Computed values

LDA predicts that trigonal Ba₃SrTa₂O₉ (P3̄m1) has a hole mass (harmonic mean over directions) of 1.557 m_e.
Experiment gives Se (P3121) a hole mass of 1.4 m_e (trigonal, density-of-states), a shear modulus of 6.46 GPa (gray), a Young's modulus of 24 GPa, a C11 of 18.7 GPa (hexagonal, single crystal, 300 K) and a C12 of 7.3 GPa (trigonal, single crystal, 298 K). r²SCAN+rVV10 predicts that Se (P3121) (remark: doubtful: it relaxed to a cell whose proportions differ from the given one's by over 8%) has a hole mass (harmonic mean over directions) of 0.370 m_e, a shear modulus (Hill average) of 11.54 GPa, a Young's modulus (Hill average) of 29.28 GPa, an elastic constant C11 of 23.12 GPa and an elastic constant C12 of 8.71 GPa.
SCAN predicts that LuGaAl2O6 (R3) (remark: doubtful) has a hole mass (harmonic mean over directions) of 2.180 m_e.
PBE+D3(BJ) predicts that monoclinic WMoO₄ (Cm) (under 3 GPa) has a hole mass (harmonic mean over directions) of 0.434 m_e.
r²SCAN+D3(BJ) gives rhombohedral CdMgSn₂O₆ (R3) (under biaxial strain of +2.4% in the (112̄0) plane, other dimensions fixed) a hole mass (harmonic mean over directions) of 2.391 m_e.
LDA predicts that monoclinic Mg₃Zn₃SSe₅ (Cm) (+1.5% equibiaxial strain in (001)) has a hole mass (harmonic mean over directions) of 0.373 m_e, an energy relative to the unstrained cell of 3.438 meV/atom and a mean in-plane stress, positive in tension of 1.537 GPa.
PBE+D3(BJ) gives monoclinic ZrPtS₄ (P2/c) (remark: doubtful) a hole mass (harmonic mean over directions) of 0.533 m_e.
GGA-PBE predicts that ScInAlN3 (P3m1) (+1.8% shear strain between [1-100] and [0001]) has a hole mass (harmonic mean over directions) of 0.606 m_e, an energy relative to the unstrained cell of 1.226 meV/atom and a shear stress of 1.985 GPa.
GGA-PBE predicts that rhombohedral SnSi₇C₈ (R3m) (remark: doubtful: the gap is so narrow that the bands may be inverted) has a hole mass (harmonic mean over directions) of 0.618 m_e.
GGA-PBEsol predicts that tetragonal SnSrHf₂O₆ (P4/mmm) (remark: doubtful) has a hole mass (harmonic mean over directions) of 1.463 m_e.
LDA predicts that trigonal ZnSnSSe (P3m1) has a hole mass (harmonic mean over directions) of 0.179 m_e, a shear modulus (Hill average) of 20.52 GPa, a Young's modulus (Hill average) of 51.42 GPa, an elastic constant C11 of 99.07 GPa and an elastic constant C12 of 30.80 GPa.
rev-vdW-DF2 predicts that LiBS2 (P3m1) (+2% uniaxial strain along [0001], other dimensions held) (remark: doubtful) has a hole mass (harmonic mean over directions) of 0.857 m_e.
optB88-vdW predicts that tetragonal Sr₂TiSnO₆ (I4/m) (under biaxial strain of -4.5% in the (100) plane, other dimensions fixed) (remark: doubtful) has a hole mass (harmonic mean over directions) of 1.717 m_e.
GGA-PBEsol predicts that Ge5Si7 (Cm) (+0.5% biaxial strain in the (001) plane) has a hole mass (harmonic mean over directions) of 0.165 m_e.
GLLB-SC predicts that CaCl2-type CaBr2 (Pnnm) has a hole mass (harmonic mean over directions) of 1.035 m_e.
GGA-PBE predicts that rhombohedral Zn₂ZrTiO₆ (R3̄) (R3̄-type order, 100% pairs of dissimilar atoms) has a hole mass (harmonic mean over directions) of 2.061 m_e and an energy relative to the R3 order of 5.963 meV/atom.
r²SCAN gives orthorhombic MgCo₂O₄ (Pmmn) (remark: doubtful) a hole mass (harmonic mean over directions) of 3.488 m_e.
GGA-PBEsol predicts that orthorhombic Mg₂ZrO₄ (Imma) (ε_[010] = +3%, uniaxial) (remark: doubtful) has a hole mass (harmonic mean over directions) of 1.264 m_e.
r²SCAN gives a sheet of GaSe (remark: doubtful) a hole mass (harmonic mean over directions) of 2.429 m_e.
GGA-PBEsol gives Sn2HfSiO8 (P2) (on the lattice of Sn2GeSiO8) a hole mass (harmonic mean over directions) of 2.150 m_e.
GGA-PBEsol predicts that Ge2SbScTe5 (P3m1) (+2% uniaxial strain along [1-100]) has a hole mass (harmonic mean over directions) of 0.144 m_e.
r²SCAN predicts that rhombohedral Bi₃AlO₆ (R3) (remark: doubtful) has a hole mass (harmonic mean over directions) of 1.754 m_e.
revPBE gives monoclinic Sc₅SbSe₄Te₅ (Cm) a hole mass (harmonic mean over directions) of 0.394 m_e.
PBE+D3(BJ) gives Ga2PAs (P3m1) a hole mass (harmonic mean over directions) of 0.139 m_e.
SCAN predicts that rhombohedral YAlO₃ (R32) (remark: doubtful) has a hole mass (harmonic mean over directions) of 1.702 m_e.
r²SCAN predicts that orthorhombic LaYHf₂O₇ (Imma) (+1% equibiaxial strain in (100)) has a hole mass (harmonic mean over directions) of 0.759 m_e.
PBE+D3 predicts that tetragonal PbSnO₂ (P4mm) (ε_[001] = -1%, uniaxial) has a hole mass (harmonic mean over directions) of 2.272 m_e, an energy relative to the unstrained cell of 0.123 meV/atom and a uniaxial stress, positive in tension of -0.253 GPa.
GGA-PBEsol gives rhombohedral Pb₂SnHfO₆ (R3m) (ε_[112̄0] = -1.5%, uniaxial) (remark: doubtful) a hole mass (harmonic mean over directions) of 0.957 m_e.
LDA predicts that tetragonal W₃MoO₁₂ (I4mm) (ε_[110] = +2%, uniaxial) (remark: doubtful: the gap is so narrow that the bands may be inverted) has a hole mass (harmonic mean over directions) of 1.654 m_e.
GGA-PBEsol predicts that YScO3 (P3m1) has a hole mass (harmonic mean over directions) of 0.874 m_e.
GGA-PBEsol gives monoclinic AlIn₃O₆ (Cm) (in the unit cell of AlGa₃O₆) a hole mass (harmonic mean over directions) of 1.482 m_e.
GGA-PBEsol predicts that trigonal Ga₂BAl₃N₆ (P31m) (under biaxial strain of +2% in the (0001) plane, other dimensions fixed) has a hole mass (harmonic mean over directions) of 0.630 m_e, an energy relative to the unstrained cell of 12.67 meV/atom and a mean in-plane stress, positive in tension of 10.10 GPa.